First-principles data

Within r2SCAN, Y2Ni2Ga (Immm, #71) is found to have an E_form of -0.57 eV atom⁻¹.
Within vdW-DF-C09, TiPd2Zn (I4/mmm) is found to have an E_form of -0.66 eV atom⁻¹.
Within SevenNet-l3i5 (machine-learned potential), BaSrIrO4 (Cmcm) is found to have an E_form of -1.88 eV atom⁻¹.
Within r2SCAN, CoPtCu (I4mm, #107) is found to have an E_form of -0.04 eV atom⁻¹.
Within PET-MAD-S 1.6 (machine-learned potential), Tl2Po (P3, #143) (remark: doubtful: it includes the strain energy of another functional's geometry) is found to have an E_form of -0.25 eV atom⁻¹.
MgLaAg (P-62m, #189) was studied in PBEsol, where its E_form equals -0.26 eV atom⁻¹.
Within HSE06, Sr5MgIn4 (P4/mmm, #123) (remark: doubtful: it includes the strain energy of another functional's geometry) is found to have an E_form of -0.38 eV atom⁻¹.
Within HSE06, Y5PdAl4 (P4/mmm, #123) (remark: doubtful: it includes the strain energy of another functional's geometry) is found to have an E_form of -0.60 eV atom⁻¹.
Y2C (Fd-3m, #227) was studied in MS0 (remark: doubtful: it includes the strain energy of another functional's geometry), where its E_form equals -0.37 eV atom⁻¹.
Within SG4, Ag8Sb (I4/mmm) (remark: doubtful: it includes the strain energy of another functional's geometry) is found to have an E_form of 0.01 eV atom⁻¹.
Ti10TaNb (C2/m) was studied in PBEsol (remark: doubtful: it relaxed to a cell whose proportions differ from the given one's by over 8%), where its E_form equals 0.08 eV atom⁻¹.
Within PBEsol, SrBiAs (Cmcm, #63) is found to have an E_form of -0.71 eV atom⁻¹.